Simulation summary

| crystal | system | method | remark | Zn 1s binding energy shift in the initial-state approximation, relative to the Zn mean in the pristine film [eV] | Zn 1s binding energy shift in the initial-state approximation, relative to the same atom without the defect [eV] |
|---|---|---|---|---|---|
| amorphous In-Zn-O with In:Zn = 1:5 | Zn atom (bonded to 4 O; 3.05 Å from the defect) at interstitial H (charge -1; as a hydroxyl; nearest metals Zn at 2.4 Å, Zn at 2.5 Å, Zn at 2.7 Å, Zn at 2.8 Å and In at 2.8 Å) | r2SCAN | not checked against measurements; a learned potential made the glass; it may ionize in a larger cell; metals trap two of the electrons, and in HSE06 such forms are almost never as stable as charge +1; includes a lasting rearrangement of the glass; without the cell's charged background, about 0.2 eV higher per unit of positive charge; with the core hole its sign may differ | -0.11 | 0.01 |
| amorphous Ga-Zn-O with Ga:Zn = 1:5 | Zn atom (bonded to 4 O; 2.96 Å from the defect) at interstitial H (charge +1; as a hydroxyl; nearest metals Zn at 2.3 Å, Zn at 2.5 Å, Zn at 2.5 Å, Zn at 2.6 Å and Zn at 2.7 Å) | r2SCAN | not checked against measurements; a learned potential made the glass; without the cell's charged background, about 0.2 eV higher per unit of positive charge; with the core hole its sign may differ | 0.09 | 0.12 |